At the r²SCAN level, SmAuCd (space group P-62m) shows a formation energy per atom of -0.7 eV per atom.
According to B3LYP, S32 Si15 Zr1 (space group I-4) has a formation energy per atom of -0.7 eV per atom.
At the r²SCAN level, Zn16Hf15MoO48 (space group P1) shows a formation energy per atom of -2.8 eV per atom.
At the GGA-PBEsol level, In1 Pd2 Zr1 (space group Fm-3m) shows a formation energy per atom of -0.7 eV per atom.
At the r2SCAN+rVV10 level, H1 Rb3 Se2 (space group P2_1/c) shows a formation energy per atom of -1.0 eV per atom.
According to r²SCAN, O64 Sc31 Sr16 Y1 (space group Cm) has a formation energy per atom of -3.6 eV per atom.
At the r2SCAN+U level, Fe4 H4 Li12 Nb1 O32 P7 (space group P1) shows a formation energy per atom of -2.3 eV per atom.
According to r²SCAN, Ag2 Ge1 S2 Se1 (space group Cmc2_1) has a formation energy per atom of -0.3 eV per atom.
At the r²SCAN level, B3 Ba5 C1 N1 O9 (space group C222_1) shows a formation energy per atom of -2.7 eV per atom.
According to r2SCAN+rVV10, CaGa2Te4 (space group I422) has a formation energy per atom of -0.8 eV per atom.
At the HSE06 level, ZrMoO5 (space group C2/c) shows a formation energy per atom of -2.6 eV per atom.
According to r2SCAN+rVV10, VSi7As8S8 (space group P1) has a formation energy per atom of -0.3 eV per atom.
At the r2SCAN+rVV10 level, HfTaGe (space group I4/mmm) shows a formation energy per atom of -0.7 eV per atom.
At the r²SCAN level, Be17 Hf2 (space group R-3m) shows a formation energy per atom of -0.2 eV per atom.
According to r²SCAN, B53 Ga1 Y27 (space group P-6m2) has a formation energy per atom of -0.6 eV per atom.
According to r²SCAN, Ag2 Ba1 O2 (space group I4_1/amd) has a formation energy per atom of -1.3 eV per atom.
According to r²SCAN, Ni3P2 (space group C2/m) has a formation energy per atom of -0.4 eV per atom.
At the r2SCAN+rVV10 level, Br2 K2 Na2 O1 (space group I4/mmm) shows a formation energy per atom of -1.7 eV per atom.
According to r²SCAN, Sr3(AsO4)2 (space group R-3m) has a formation energy per atom of -2.5 eV per atom. In the lab, Sr3(AsO4)2 (R-3m) shows a formation enthalpy of -761 kcal/mol (precipitated).
According to r²SCAN, Ir7 Zn1 (space group Fm-3m) has a formation energy per atom of 0.0 eV per atom.
At the r2SCAN+U level, GdTiO3 (space group Pnma) shows a formation energy per atom of -3.5 eV per atom.
According to r²SCAN, Mn1 Ru1 Sb6 (space group C2/m) has a formation energy per atom of -0.2 eV per atom.
According to r²SCAN, Mg4NiPb (space group Immm) has a formation energy per atom of -0.1 eV per atom.
At the r²SCAN level, B1 Mg1 (space group R-3m) shows a formation energy per atom of -0.1 eV per atom.